DFT results

CdZn4SSe4 (space group Cm, monoclinic), point defect Vac_Zn⁰ (site 2 of 4), 30 atoms per supercell, pure elements as reference by MACE-MPA-0 (machine-learned potential) -> energy of formation 2.78 eV